formula, symmetry, theory, ΔE_f [eV atom⁻¹]
Sc7PbB12Bi, "P3m1, trigonal", r2SCAN+rVV10, -0.81
Fe2VSi, "P4_2/mmc, tetragonal", r2SCAN, -0.33